Calculated properties

transition-state theory on r2SCAN+rVV10 (no better than guessing on published processes) predicts that the initial uptake of B2H6 with no inhibitor on Cl-Si(100) (2×1, singly terminated dimer atoms) relative to a-SiO₂ at a surface OH coverage of 4.1 nm⁻² (partial pressure of the precursor: 10 Pa) (remark: this method missed its lab check on sticking probabilities; first steps on ideal surfaces, not a film's selectivity; one patch of a glass that a learned potential made; the limits are for a further step that takes 1 s or no time; the slab has a lower form; this approach missed its lab check on selectivity) has a lower limit of the log10 uptake rate ratio (Cl-terminated Si/SiO₂) at 400 °C of -15.0, a lower limit of the log10 uptake rate ratio (Cl-terminated Si/SiO₂) at 500 °C of -14.7, a lower limit of the log10 uptake rate ratio (Cl-terminated Si/SiO₂) at 600 °C of -14.6, an upper bound on log₁₀[r_uptake(Cl-terminated Si)/r_uptake(SiO₂)] at T = 400 °C of -8.0, an upper bound on log₁₀[r_uptake(Cl-terminated Si)/r_uptake(SiO₂)] at T = 500 °C of -6.9 and an upper bound on log₁₀[r_uptake(Cl-terminated Si)/r_uptake(SiO₂)] at T = 600 °C of -6.0.